First-principles data

Crystal	System	Method	Remark	⁷¹Ga quadrupole coupling constant (C_Q) [MHz]
melt-quenched amorphous InGaZnO4 (quench rate 270 K/ps)	Ga atom (bonded to 4 O at 1.82 to 1.89 Å), quenched sample no. 7, free of defects	LAK on r2SCAN geometries	such values missed their lab check; a learned potential made the glass	-16.9